First-principles data

Task: estimate the r²SCAN-D4/SMD//B3LYP-D4 result for the aqueous oxidation of the Si-Si bond of Si(SiH3)F2-SiH3 (a cluster model of silicon) by Cl2 (3 further explicit waters, etchant at 1 mol/L, multistep oxidation) (remark: this method missed its lab check).
Answer: Gibbs energy barrier at 25 °C (largest rise from the reactants or any minimum reached first) 65.2 kJ/mol and log10 of the Eyring rate per bond in s⁻¹ (25 °C, 1 mol/L of etchant) 1.4